Within r²SCAN+rVV10 with HSE06 band edges, cubic CoSi2(110) on cubic Lu2O3(110) (remark: this method failed a lab check: a barrier's change between two metals on one substrate) is found to have an Ec − EF at the interface of 2.17 eV and an EF − Ev at the interface of 3.55 eV. Within r²SCAN+rVV10 with HSE06 band edges, bcc Cr(100) on rhombohedral CuAlO2(01-12) (remark: this method failed a lab check: a barrier's change between two metals on one substrate) is found to have an Ec − EF at the interface of 0.99 eV and an EF − Ev at the interface of 2.50 eV. Within r²SCAN+rVV10, Re(0001) on MoN(10−10) (δ-MoN structure) is found to have a work of separation W_sep of 3.77 J/m², a work of adhesion (limited to the metal's work of cohesion) of 3.77 J/m², a contact angle θ of 80 deg and an interfacial separation of 1.63 Å. Fd-3m Ge(100) on Aem2 Bi2TeO5(100) was studied in r²SCAN+rVV10 with HSE06 band edges, where its barrier height for holes going from the film to the substrate equals 3.15 eV and its barrier height for electrons going from the substrate to the film equals 0.73 eV.